V_O near the a-Hf0.5Zr0.5O2/a-SiO2 interface (1.3 Å into the amorphous Hf0.5Zr0.5O2 from interface 2, total charge +1, reaction: H in the O vacancy → the vacancy + H on a nearby anion) was studied in DFT-r2SCAN (remark: one path at one site in one model; only H's modes are counted, with one too many at the saddle; not checked against measurements), where its ΔZPE of the forward barrier for H equals 0.048 eV, its zero-point vibrational energy (ZPVE) correction to the forward barrier height, deuterium case equals 0.034 eV, its ΔZPE‡_rev (H) equals -0.044 eV, its zero-point energy correction to the reverse barrier for deuterium equals -0.031 eV, its change in reaction energy due to zero-point energy, for hydrogen equals 0.092 eV and its zero-point energy correction to the reaction energy, with deuterium equals 0.065 eV.